Calculated properties

Q: What does optB86b-vdW give for Nb3Ir (Pm-3n, no. 223)?
A: The mean density of states in a window of roughly ±0.4 eV centred on EF is 0.785 states/eV per atom.

Q: What does r2SCAN give for the MnAl6Si2 (10-10) surface (P-62m, no. 189) (film 5.9 angstroms in thickness) (remark: doubtful)?
A: The near-EF spin polarization is 18.11 %.

Q: What does AM05 give for V_W^{0} in NbWGeSi3 (P4mm, no. 99) (supercell size: 24 atoms)?
A: The mean density of states in a window of roughly ±0.4 eV centred on EF is 0.324 states/eV per atom.

Q: What does r2SCAN give for Y2Rh3Cu (R-3m, no. 166)?
A: The length of lattice vector a is 5.402 Å and the length of lattice vector c is 12.25 Å.

Q: What does r²SCAN+rVV10 give for the ScMoO2 (11-20) surface (R-3m, no. 166) (film 6.0 angstroms in thickness)?
A: The WF is 1.85 eV.

Task: estimate the r²SCAN+SOC result for Bi_Si in V6SiC3 (P2_1/m, no. 11) (substitution level 1/4).
Answer: mean density of states in a window of roughly ±0.4 eV centred on EF 0.653 states/eV per atom

Q: What does PBEsol give for a neutral Mg vacancy in MgYPd2 (P4/mmm) (32-atom cell)?
A: The mean density of states in a window of roughly ±0.4 eV centred on EF is 0.416 states/eV per atom.

Task: estimate the r²SCAN+rVV10 result for the Ti6RuCu5 (010) surface (Cmm2, no. 35) (film 19.6 angstroms in thickness).
Answer: mean density of states in a window of roughly ±0.2 eV centred on EF 0.749 states/eV per atom

Q: What does MACE-MPA-0 (machine-learned potential) give for In_i^{0} in Au9AgIn2 (P4/mmm, no. 123) (24-atom cell, chemical potentials of the pure elements)?
A: The formation energy is 3.10 eV.

Task: estimate the r2SCAN result for the Mg6Pt5Ag (001) surface (P2/m, no. 10) (film 6.8 angstroms in thickness).
Answer: surface energy per unit area 1.27 J m-2

Q: What does PBEsol give for As_Sb (5-fold site) in La2Pd4AgSb3 (C222, no. 21) (substitution level 1/9)?
A: The mean density of states in a window of roughly ±0.4 eV centred on EF is 0.442 states/eV per atom.

Q: What does r2SCAN give for MoPt3Cu2 (P4/mmm, no. 123)?
A: The heat of formation is -0.25 eV per atom.

Q: What does PBEsol give for the V2Rh3 (010) surface (Immm, no. 71) (film 3.6 angstroms in thickness)?
A: The mean nearest-neighbour distance is 2.275 Å and the z_max − z_min of the slab's atomic positions is 3.134 Å.

Task: estimate the PET-OMat-S+D3(BJ) (machine-learned potential) result for As_S in Zn3SSe2 (Cc, no. 9) (substitution level 1/6).
Answer: ΔE_sub 2.26 eV

Q: What does PBEsol give for BaSrPbF6 (Imm2, no. 44)?
A: The longitudinal wave speed cL in a polycrystal is 4.263 km s⁻¹, the vt (polycrystal) is 2.147 km s⁻¹ and the Debye characteristic temperature from elastic data is 276.3 K.

Q: What does r²SCAN+rVV10 give for the CoPTe (010) surface (P2_1/c, no. 14) (film 5.8 angstroms in thickness)?
A: The ionisation energy is 5.04 eV.

Q: What does SevenNet-0 (machine-learned potential) give for Sc6PtS2 (P-62m, no. 189)?
A: The Voigt–Reuss–Hill shear modulus is 31.87 GPa, the Young's modulus (Voigt–Reuss–Hill average) is 86.86 GPa, the elastic tensor component C11 is 133.8 GPa, the elastic tensor component C12 is 81.90 GPa, the elastic tensor component C13 is 87.72 GPa and the elastic tensor component C33 is 178.2 GPa.

Q: What does r²SCAN+D3(BJ) give for a sheet of NbWSSe3 (Pmn21) (4 layers) (remark: doubtful)?
A: The WF is 5.67 eV.

Task: estimate the HSE12s result for Co_Ru in Ru2PtGa3 (P4/mmm, no. 123) (substitution level 1/8).
Answer: mean density of states in a window of roughly ±0.4 eV centred on EF 0.225 states/eV per atom

Q: What does r²SCAN+D3(BJ)-ATM give for the MAX-phase V2CGe (11-20) surface (film 7.4 angstroms in thickness)?
A: The WF is 4.17 eV.

Task: estimate the LDA result for S substituting for As in rock-salt InAs (Fm-3m) (1 in 16) (remark: doubtful).
Answer: mean density of states in a window of roughly ±0.4 eV centred on EF 0.500 states/eV per atom

Q: What does HSEsol+SOC give for Cs2PdNiH6 (P-3m1)?
A: The theoretical electronic band gap is 0.62 eV.

Task: estimate the r²SCAN+rVV10 result for Cr_V in V2W (Fd-3m, no. 227) (substitution level 1/16) (remark: doubtful: it includes the strain energy of another functional's geometry).
Answer: ΔE_sub 0.40 eV

Q: What does HSE06 give for the Sc5Al3 (100) surface (I4/mmm, no. 139) (film 10.9 angstroms in thickness)?
A: The theoretical electronic band gap is 0.00 eV.